First-principles data

Crystal	Symmetry	Case	Method	Remark	Result
Pd5Sn	Cmmm	(100) surface, 8.0 Å film	rev-vdW-DF2	-	E_vac − EF 5.11 eV
Ge2BiSb3Te8	Pm	-	r²SCAN+rVV10	-	a-axis length 7.391 angstrom; b 4.265 angstrom; lattice parameter c 14.27 angstrom; mass density 6.525 g/cm^3; mean distance to the closest neighbouring atom 2.957 angstrom; conventional unit cell angle β 99.96 °
Pt3S4Se4Sn	P3m1	-	rVV10	-	near-Fermi-level density of states (DOS, window half-width ≈ 0.4 eV) 0.190 states/eV per atom
OSrTeZn(11-20) surface	P6_3mc	4.2 Å film	SevenNet-0 (machine-learned potential)	-	surface energy σ 0.31 J/m²
AuIn4Pd	P4/mmm	neutral B interstitial (B_i), 24-atom cell, from the pure elements	r²SCAN+D3(BJ)-ATM	-	ΔEf 2.87 eV
BC4CsN4	C2/c	neutral vacant C site (Va_C), 40-atom cell	DFT (r2SCAN)	-	net spin magnetic moment per cell 2 Bohr magnetons; maximum site-projected spin moment 1.185 Bohr magnetons
MgNSr3	Pm-3m	N-site O (O_N), 1 in 8	DFT-PBEsol	doubtful	substitutional energy -3.98 eV
Co2NiPt6(0 1 0) surface	Fmmm	16.8 Å film	r²SCAN+rVV10	-	E_vac − EF 5.44 eV